Calculated properties

Formula  Case  Functional  Remark  Result
BH$_{3}$ on (1×1)-H/Ru(0001), H at fcc sites  undissociated, 0.99 molecules/nm²  r2SCAN+rVV10  not checked against measurements; counts from the monomer, though the vapour can be largely dimers; a bond of the surface opens  adsorption energy, defined as E(adsorbate/surface) − E(surface) − E(free adsorbate) -1.66 eV
atomic H adsorbed on Ir(111), with a quarter layer of O in fcc hollows (2×2)  coverage 0.98 per nm²  r2SCAN+rVV10  not checked against measurements  adsorption energy, defined as E(adsorbate/surface) − E(surface) − E(free adsorbate) -2.93 eV; adsorption energy relative to ½ H$_{2}$ -0.60 eV
adsorbed CHF$_{3}$ on amorphous HfO$_{2}$ at an OH coverage of 6.7 groups per nm²  undissociated, 0.84 molecules/nm²  rev-vdW-DF2//r2SCAN+rVV10  not checked against measurements; one small patch, and a learned potential made the glass  adsorption energy, defined as E(adsorbate/surface) − E(surface) − E(free adsorbate) -0.51 eV
CH2 adsorbed on bare monoclinic ZrO2(-111)  coverage 0.75 per nm², intact  r2SCAN+rVV10  not checked against measurements  adsorption energy, defined as E(adsorbate/surface) − E(surface) − E(free adsorbate) -2.96 eV
BCl$_{3}$ adsorbed on dehydrated a-SiO$_{2}$ with strained, exposed Si sites and a free OH density of 1.4 nm⁻²  undissociated, 0.69 molecules/nm²  HSE06-D3//r2SCAN+rVV10  the same calculation in r2SCAN+rVV10 missed its lab check; one small patch, and a learned potential made the glass; the surface is metastable, as it has a lower form; at best metastable, as a reacted form is lower in r2SCAN+rVV10  adsorption energy, defined as E(adsorbate/surface) − E(surface) − E(free adsorbate) -0.61 eV
NH adsorbed on amorphous Al2O3 with 7.2 OH per nm²  coverage 0.90 per nm², intact  r2SCAN+rVV10  not checked against measurements; one small patch, and a learned potential made the glass; the surface is metastable, as it has a lower form; at best metastable, as a reacted form is lower in r2SCAN+rVV10; a bond of the surface opens  adsorption energy, defined as E(adsorbate/surface) − E(surface) − E(free adsorbate) -1.30 eV
Al/Ir-terminated IrAl(110) with adsorbed AlFI$_{2}$  -  RPBE//rev-vdW-DF2  the same calculation in rev-vdW-DF2 missed its lab check; some starts fell apart, so it may be short-lived  energy of adsorption (negative = exothermic) -2.01 eV; ΔE$_{f}$ [Al(s), HF(g), HI(g), H$_{2}$(g) reference] -4.97 eV
Ni(PF$_{3}$)$_{4}$ on clean Cu(111)  undissociated, 1.14 molecules/nm²  vdW-DF2  the same calculation in r2SCAN+rVV10 missed its lab check; at best metastable, as a reacted form is lower in r2SCAN+rVV10  adsorption energy, defined as E(adsorbate/surface) − E(surface) − E(free adsorbate) -0.53 eV
aniline adsorbed on hydroxylated wurtzite ZnO(10-10), with 3.0 terminal OH, 3.0 bridging OH and 3.0 H2O per nm²  undissociated, 0.75 molecules/nm²  rev-vdW-DF2//r2SCAN+rVV10  not checked against measurements  adsorption energy, defined as E(adsorbate/surface) − E(surface) − E(free adsorbate) -0.76 eV
CO2 adsorbed on Al-terminated Al3Ti(110)  -  optB88-vdW//rev-vdW-DF2  the same calculation in rev-vdW-DF2 missed its lab check  energy of adsorption (negative = exothermic) -0.89 eV; ΔE$_{form}$ with H$_{2}$O, CH$_{4}$ and H$_{2}$ gases as the energy reference 0.98 eV
HN(CH3)2 adsorbed on Si-terminated NbSi2(10-12)  -  RPBE//rev-vdW-DF2  the same calculation in rev-vdW-DF2 missed its lab check  energy of adsorption (negative = exothermic) -0.48 eV; ΔE$_{form}$ with CH$_{4}$, NH$_{3}$ and H$_{2}$ gases as the energy reference 1.72 eV
NH$_{3}$* on rutile TiO$_{2}$(110) chlorinated with 2.6 on-top and 2.6 bridging Cl per nm²  undissociated, 0.87 molecules/nm²  ωB97M-V//r2SCAN+rVV10  not checked against measurements; depends on the slab's thickness  adsorption energy, defined as E(adsorbate/surface) − E(surface) − E(free adsorbate) -1.65 eV
Cl(ads) on bare AlN(10$\bar{1}$0), atomic adsorption  coverage of 1.08 × 10¹⁴ cm⁻²  HSE06-D3//r2SCAN+rVV10  not checked against measurements  adsorption energy, defined as E(adsorbate/surface) − E(surface) − E(free adsorbate) -3.18 eV; adsorption energy relative to ½ Cl$_{2}$ -1.87 eV
CO2 adsorbed on bare Mo(110)  coverage 0.89 per nm², intact  rev-vdW-DF2  the same calculation in r2SCAN+rVV10 missed its lab check; at best metastable, as a reacted form is lower in r2SCAN+rVV10  adsorption energy, defined as E(adsorbate/surface) − E(surface) − E(free adsorbate) -1.56 eV
adsorbed CH$_{4}$ on the Mo–Si-terminated t-MoSi$_{2}$(110) surface (t = tetragonal)  -  optB88-vdW//rev-vdW-DF2  the same calculation in rev-vdW-DF2 missed its lab check  energy of adsorption (negative = exothermic) -0.25 eV
adsorbed Si$_{2}$H$_{6}$ on amorphous InGaZnO$_{4}$ at an OH coverage of 6.9 groups per nm²  undissociated, 0.86 molecules/nm²  RPBE-D3//r2SCAN+rVV10  not checked against measurements; one small patch, and a learned potential made the glass; the surface is metastable, as it has a lower form; at best metastable, as a reacted form is lower in r2SCAN+rVV10  adsorption energy, defined as E(adsorbate/surface) − E(surface) − E(free adsorbate) -0.45 eV
HfI$_{4}$ on clean RuAl(110)  undissociated, 1.00 molecules/nm²  rev-vdW-DF2  the same calculation in r2SCAN+rVV10 missed its lab check; partly dissociated, with a bond stretched by over 18%  adsorption energy, defined as E(adsorbate/surface) − E(surface) − E(free adsorbate) -4.83 eV
Si2H6 adsorbed on bare C54-TiSi2(001)  coverage 0.64 per nm², intact  r2SCAN+rVV10  not checked against measurements; partly dissociated, with a bond stretched by over 18%; the thin slab distorts; the surface is metastable, as it has a lower form; at best metastable, as a reacted form is lower in r2SCAN+rVV10  adsorption energy, defined as E(adsorbate/surface) − E(surface) − E(free adsorbate) -1.66 eV
HF adspecies on the Si termination of Mo$_{5}$Si$_{3}$(110)  -  rev-vdW-DF2  this method missed its lab check  energy of adsorption (negative = exothermic) -0.21 eV
Al/Co-terminated CoAl(110) with adsorbed Al(C$_{2}$H$_{5}$)$_{2}$F  -  rev-vdW-DF2  this method missed its lab check; some starts fell apart, so it may be short-lived  energy of adsorption (negative = exothermic) -1.81 eV; ΔE$_{f}$ [Al(s), CH$_{4}$(g), HF(g), H$_{2}$(g) reference] -0.30 eV
atomic O adsorbed on β-Si$_{3}$N$_{4}$(10$\bar{1}$0) carrying NH$_{2}$ (4.5 per nm²) and NH (4.5 per nm²)  coverage of 0.76 × 10¹⁴ cm⁻²  rev-vdW-DF2//r2SCAN+rVV10  not checked against measurements; at best metastable, as a reacted form is lower in r2SCAN+rVV10; a bond of the surface opens  adsorption energy, defined as E(adsorbate/surface) − E(surface) − E(free adsorbate) -3.17 eV; adsorption energy relative to ½ O$_{2}$ -0.09 eV
atomic O adsorbed on bare tetragonal SrTiO3(001), TiO2-ended  coverage of 0.83 × 10¹⁴ cm⁻²  r2SCAN+rVV10  not checked against measurements; the real surface's reconstruction is left out  adsorption energy, defined as E(adsorbate/surface) − E(surface) − E(free adsorbate) -2.61 eV; adsorption energy relative to ½ O$_{2}$ 0.22 eV
TiCl4 adsorbed on 4H-SiC(0001), with one H on each top Si atom  coverage 1.02 per nm², intact  ωB97M-V//r2SCAN+rVV10  not checked against measurements  adsorption energy, defined as E(adsorbate/surface) − E(surface) − E(free adsorbate) -0.39 eV
NH$_{3}$ on CH$_{3}$-terminated Si(111), all top-layer Si dangling bonds capped by CH$_{3}$  undissociated, 0.87 molecules/nm²  CCSD(T)-corrected RPA+rSE//r2SCAN+rVV10  not checked against measurements  adsorption energy, defined as E(adsorbate/surface) − E(surface) − E(free adsorbate) -0.11 eV